DFT results

Within PBEsol, MnAg2AuS4 in I-42m (+1% biaxial strain in the (001) plane) is found to have a density of states within about 0.2 eV of the Fermi level of 0.372 states/eV per atom, a spin polarisation near the Fermi level of 66.52 %, a largest spin moment on one atom of 1.999 μB, an energy relative to the unstrained cell of 0.475 meV/atom and a mean in-plane stress, positive in tension of 0.408 GPa.

Within vdW-DF-C09, Ti3Si5 in P-62m (on the lattice of Sc3Si5) is found to have a density of states within about 0.2 eV of the Fermi level of 0.772 states/eV per atom.

the yttrium rhodium nickel boride YRh2NiB in P4/mmm, tetragonal (+1% uniaxial strain parallel to [100]) was studied in PBEsol, where its density of states within about 0.2 eV of the Fermi level equals 0.063 states/eV per atom, its energy relative to the unstrained cell equals 1.257 meV/atom and its uniaxial stress, positive in tension equals 2.939 GPa.

Within revTPSS, the yttrium gallium selenide Y3GaSe2 in Immm, orthorhombic (+2% biaxial strain parallel to (001), zero out-of-plane strain) is found to have a density of states within about 0.2 eV of the Fermi level of 0.245 states/eV per atom.

the Sc-Rh-Au compound ScRhAu2 in P4/mmm, tetragonal was studied in optB88-vdW, where its density of states within about 0.2 eV of the Fermi level equals 0.178 states/eV per atom.

Mg6Ir2Rh in P-3m1 was studied in PBEsol, where its density of states within about 0.2 eV of the Fermi level equals 0.335 states/eV per atom, its shear modulus (Hill average) equals 47.63 GPa, its Young's modulus (Hill average) equals 122.4 GPa, its elastic constant C11 equals 181.9 GPa, its elastic constant C12 equals 76.98 GPa and its elastic constant C13 equals 40.52 GPa.

Within r2SCAN+rVV10, the barium vanadium nitride BaVN2 in P4/nmm, tetragonal is found to have a density of states within about 0.2 eV of the Fermi level of 0.685 states/eV per atom.

the hafnium vanadium carbide HfV2C2 in R-3m, rhombohedral was studied in r2SCAN, where its density of states within about 0.2 eV of the Fermi level equals 0.389 states/eV per atom.

Within r2SCAN+rVV10, the copper silicide CuSi in Immm, orthorhombic is found to have a density of states within about 0.2 eV of the Fermi level of 0.241 states/eV per atom and a mean Fermi velocity of 8.619 10⁵ m/s.

Within optB86b-vdW+SOC, the Pd-Pt-Ag compound Pd5PtAg2 in P2/m, monoclinic is found to have a density of states within about 0.2 eV of the Fermi level of 1.333 states/eV per atom.

δ-AuSn in P6_3/mmc, hexagonal (+2% uniaxial strain parallel to [1-100]) was studied in HISS, where its density of states within about 0.2 eV of the Fermi level equals 0.302 states/eV per atom, its mean Fermi velocity equals 11.97 10⁵ m/s, its energy relative to the unstrained cell equals 0.149 meV/atom and its uniaxial stress, positive in tension equals 0.594 GPa.

Within AM05+SOC, Sn2ZrS3Te3 in P3m1, trigonal is found to have a density of states within about 0.2 eV of the Fermi level of 0.364 states/eV per atom.

the Ba-Zn-Ga compound BaZnGa3 in I-4m2, tetragonal was studied in TM, where its density of states within about 0.2 eV of the Fermi level equals 0.336 states/eV per atom.

Within vdW-DF2, the V-Ir-In compound V2Ir3In in P4/mmm, tetragonal is found to have a density of states within about 0.2 eV of the Fermi level of 1.153 states/eV per atom.

Within SCAN, In2B3P5 in Imm2, orthorhombic (lattice fixed to that of Ga2B3P5) is found to have a density of states within about 0.2 eV of the Fermi level of 0.050 states/eV per atom.

Al2Ru in Pmmm was studied in rev-vdW-DF2, where its density of states within about 0.2 eV of the Fermi level equals 0.189 states/eV per atom.

Within LDA, the Al-Ru-Ga compound AlRuGa in Cmcm, orthorhombic (lattice fixed to that of MgRuGa) (remark: doubtful: the average over energy may be far from the value at the Fermi level itself, and can even change the other way) is found to have a density of states within about 0.2 eV of the Fermi level of 0.343 states/eV per atom.

Within rVV10, FeS in P4/nmm (-1% uniaxial strain along [100]) is found to have a density of states within about 0.2 eV of the Fermi level of 0.554 states/eV per atom, a mean Fermi velocity of 2.977 10⁵ m/s, an energy relative to the unstrained cell of 0.468 meV/atom and a uniaxial stress, positive in tension of -0.880 GPa.

Within LDA, the strontium titanium nickel arsenide SrTiNiAs2 in I-4m2, tetragonal is found to have a density of states within about 0.2 eV of the Fermi level of 0.240 states/eV per atom.

Within HSE06, the Mo-Pt compound Mo5Pt3 in Cmmm, orthorhombic is found to have a density of states within about 0.2 eV of the Fermi level of 0.546 states/eV per atom, a shear modulus (Hill average) of 136.2 GPa, a Young's modulus (Hill average) of 355.2 GPa, a Poisson's ratio (Hill average) of 0.304, a longitudinal speed of sound in a polycrystal of 5.739 km/s and a transverse speed of sound in a polycrystal of 3.045 km/s.

the Li-Zn-Pt-Sn compound LiZnPtSn in F-43m, cubic was studied in r2SCAN, where its density of states within about 0.2 eV of the Fermi level equals 0.252 states/eV per atom and its mean Fermi velocity equals 10.35 10⁵ m/s.

the iron lead germanide Fe3PbGe2 in P-6m2, hexagonal (lattice fixed to that of Fe3Sn2Pb) was studied in PBEsol, where its density of states within about 0.2 eV of the Fermi level equals 0.713 states/eV per atom, its spin polarisation near the Fermi level equals -7.08 % and its largest spin moment on one atom equals 2.342 μB.

TaVGa in Imma was studied in LDA (VWN), where its density of states within about 0.2 eV of the Fermi level equals 0.748 states/eV per atom.

Within r2SCAN-L, Zr3In in Pm-3n is found to have a density of states within about 0.2 eV of the Fermi level of 1.132 states/eV per atom.

the indium aluminum antimonide In2AlSb3 in Cm, monoclinic was studied in LDA, where its density of states within about 0.2 eV of the Fermi level equals 0.400 states/eV per atom.

BaZn2Ge2 in I4/mmm was studied in PBEsol, where its density of states within about 0.2 eV of the Fermi level equals 0.203 states/eV per atom, its Drude plasma energy (mean over directions) equals 3.453 eV, its Drude plasma energy (in the basal plane) equals 3.738 eV, its Drude plasma energy (along c) equals 2.797 eV, its resistivity times mean free path, ρλ (mean over directions) equals 32.63 10⁻¹⁶ Ω m² and its resistivity times mean free path, ρλ (in the basal plane) equals 28.92 10⁻¹⁶ Ω m².

the Mg-Y-Au-Ga compound MgYAuGa in F-43m, cubic was studied in PBEsol, where its density of states within about 0.2 eV of the Fermi level equals 0.309 states/eV per atom, its mean Fermi velocity equals 8.847 10⁵ m/s, its shear modulus (Hill average) equals 29.20 GPa, its Young's modulus (Hill average) equals 78.22 GPa, its elastic constant C11 equals 105.0 GPa and its elastic constant C12 equals 69.14 GPa.

Within HSE06, the Li-Cu compound LiCu3 in Pm-3m, cubic (applied [110]–[001] shear of +1.2%) is found to have a density of states within about 0.2 eV of the Fermi level of 0.300 states/eV per atom, an energy relative to the unstrained cell of 0.273 meV/atom and a shear stress of 0.664 GPa.

ZrIn3 in I4/mmm (+1.2% biaxial strain in the (001) plane) was studied in HSE06, where its density of states within about 0.2 eV of the Fermi level equals 0.323 states/eV per atom, its mean Fermi velocity equals 7.231 10⁵ m/s, its energy relative to the unstrained cell equals 3.616 meV/atom and its mean in-plane stress, positive in tension equals 2.263 GPa.

Within PBEsol, the Ni-Pd-Zn compound NiPd2Zn in Fm-3m, cubic is found to have a density of states within about 0.2 eV of the Fermi level of 1.054 states/eV per atom, a mean Fermi velocity of 1.872 10⁵ m/s, a spin polarisation near the Fermi level of -59.57 %, a shear modulus (Hill average) of 48.04 GPa, a Young's modulus (Hill average) of 132.7 GPa and an elastic constant C11 of 199.4 GPa.

Within rMS-RPBEl, the hafnium zirconium nitride Hf2ZrN in Cmmm, orthorhombic (-1.2% uniaxial strain parallel to [010]) is found to have a density of states within about 0.2 eV of the Fermi level of 0.412 states/eV per atom, a mean Fermi velocity of 4.221 10⁵ m/s, an energy relative to the unstrained cell of 1.588 meV/atom and a uniaxial stress, positive in tension of -2.589 GPa.

Within LDA, the platinum copper silver antimonide PtCuAgSb in F-43m, cubic is found to have a density of states within about 0.2 eV of the Fermi level of 0.292 states/eV per atom and a mean Fermi velocity of 7.184 10⁵ m/s.